Calculated properties

According to DFT (r2SCAN), BaAl2SnO6 (P4/mmm) (12 GPa) has a volume of 10.1 Å^3/atom. At the DFT (r2SCAN) level, Mg2CuInSe4 (P1) (P1 ordered phase, 54% dissimilar pairs) shows an enthalpy of formation of -0.97 eV/atom. At the r2SCAN0 level, Ba3MoO6 (C2/m) shows a lowest photon energy hν with α ≥ 10 μm⁻¹ of 5.095 eV, a 589 nm reflectivity of 13.42 %, a n(589 nm) of 2.156, an extinction coefficient k at 589 nm of 0.000, a n(193 nm) of 1.737 and an extinction coefficient k at 193 nm of 1.640. According to DFT (r2SCAN), Cu2HgSnS3Se (Cm) has a volume of 22.1 Å^3/atom. At the DFT (PBEsol) level, SrMg2Sb2O8 (R-3) ((0001) in-plane biaxial strain of +2.25%) shows an orientationally averaged effective hole mass (harmonic average) of 2.837 m_0, a strain energy of 6.688 meV atom⁻¹ and an average in-plane stress (σxx + σyy)/2 (tensile > 0) of 3.651 GPa. At the DFT (r2SCAN) level, Ga3Sb4BN8 (P3m1) shows a DOS near EF (about ±0.4 eV) of 0.237 states/eV per atom. At the PBEsol+DMFT level, V8CrFe3 (C2/m) shows a maximum PM-phase persistent d-shell moment of 0.538 μ_B, a highest instantaneous on-site magnetic moment of the d electrons of 1.995 μ_B and a mass enhancement factor of 1.440. According to DFT-LDA, NbP2 (niobium diphosphide) (P6/mmm) has a DOS near EF (about ±0.2 eV) of 0.699 states/eV per atom and an average band velocity magnitude at EF of 6.116 10⁵ m/s. At the rSCAN level, YZrSbO6 (P-31m) shows a calculated E_gap of 2.61 eV. At the DFT (PBEsol) level, ZrSe2 (P4/nmm) shows a calculated density of 6.582 g/cm³, a mean nearest-neighbour distance of 2.720 Å, a unit-cell edge length a of 4.216 Å, a unit-cell parameter c of 7.072 Å and an avg. NN distance at the Zr site (9 neighbors) of 2.897 Å. When ZrSe2 (P-3m1) is measured, the density is 5.47 g/cm³. At the HISS level, a two-dimensional (2D) nanosheet of ordered Hf0.75Ti0.25S2 shows a VBM depth below vacuum of 7.29 eV. According to DFT-LDA, Ta5Pd2 (I4/mmm) has a DOS near EF (about ±0.2 eV) of 0.832 states/eV per atom.